Co₃Cu (space group No. 187), under biaxial strain of -0.8% in the (0001) plane by PBEsol → net spin moment 1.16 μB per atom
VIr4Ge3 (space group I4/mmm) by SCAN → net spin moment 0.24 μB per atom
La2FeIr4Pb3 (space group P-4m2) by optB88-vdW → net spin moment 0.29 μB per atom
Ni₅Pd (space group No. 123), magnetic ordering: ferromagnetic by WC → net spin moment 0.57 μB per atom